Computed values

Q: What does DFT (PBE) give for tetragonal CsKTe (P4/nmm, no. 129)?
A: The net moment is 0.00 μB/atom.

Q: What does r2SCAN meta-GGA give for CaCoAsH (P4/nmm)?
A: The net moment is 0.00 μB/atom.

Task: estimate the DFT (PBE) result for orthorhombic KEuI3 (Cmcm, no. 63).
Answer: net moment 1.40 μB/atom

Q: What does DFT (PBE) give for orthorhombic iron oxyhydroxide (Pna21, no. 33)?
A: The net moment is 0.00 μB/atom.

Q: What does HSE06 hybrid DFT give for orthorhombic NiH2F4 (Fdd2, no. 43)?
A: The net moment is 0.00 μB/atom.

Q: What does r2SCAN meta-GGA give for monoclinic KSbB2O6 (Cc, no. 9)?
A: The net moment is 0.00 μB/atom.

Q: What does DFT (PBE) give for hexagonal BeAlB (P-62m, no. 189)?
A: The net moment is 0.00 μB/atom.

Task: estimate the r2SCAN meta-GGA result for monoclinic KRa2IO6 (C2/m, no. 12).
Answer: net moment 0.00 μB/atom

Q: What does r2SCAN meta-GGA give for MnPa2O6 (C2/c) (remark: the magnetic order is undecided)?
A: The net moment is 0.00 μB/atom.

Q: What does HSEsol give for rhombohedral Na2ThS3 (R-3, no. 148)?
A: The net moment is 0.00 μB/atom.

Experimentally, CrO2 (P42/mnm) has a saturation moment per atom of 0.677 μB.
Q: What does r2SCAN+U give for orthorhombic chromium dioxide (Pnma, no. 62)?
A: The net moment is 0.67 μB/atom.

Task: estimate the r2SCAN+U result for LiFeO2 (Pna21).
Answer: net moment 0.00 μB/atom